Calculated properties

crystal, symmetry, case, theory, volume [Å³/atom]
monoclinic Sn2Cd2Se3Te, C2/m, at p = 1.5 GPa, PET-OMat-S+D3(BJ) (machine-learned potential), 25.1
Gd2Au2In, P4/mbm, -, r²SCAN, 24.0